DFT results

[r²SCAN+rVV10] Ba2RhSb (Amm2, #38): closest Rh–Sb contact distance = 2.65 Å, closest Ba–Sb contact distance = 3.30 Å, closest Ba–Rh contact distance = 3.32 Å